First-principles data

NbZrHfTe6 (P3m1, no. 156); rVV10; density of states within about 0.2 eV of the Fermi energy: 0.500 states/eV per atom
InTl2KBr4 (P2/m, no. 10), -0.8% (100) biaxial strain; r2SCAN; lowest zone-centre optic mode frequency (negative when imaginary): 14.36 cm⁻¹; relative permittivity ε_r (electronic contribution, averaged over directions): 4.212; directionally averaged long-wavelength refractive index: 2.052